Computed values

ωB97M-V with measured sublimation enthalpies and rev-vdW-DF2's formation energy of the solid predicts that the reaction Nb(CH3O)5(g) + 2 SiH2Cl2(g) → NbSi2(s) + 5 HCHO(g) + 5/2 H2(g) + 4 HCl(g) (remark: this method missed its lab check) has a ΔrH(298 K) of 8.76 eV.